We ran r2SCAN on Na2Tl2V2O7 (space group P-3) and found that its volume is 15.4 Å³ per atom. When CsW9N12 (space group P-62m) is calculated with r2SCAN, the volume is 13.1 Å³ per atom. When Sr3In8SiI32 (space group C2/m) is calculated with optB86b-vdW, the volume is 43.7 Å³ per atom. We ran r2SCAN on BeCo2O4 (space group Pnma) (no spin) and found that its volume is 8.1 Å³ per atom.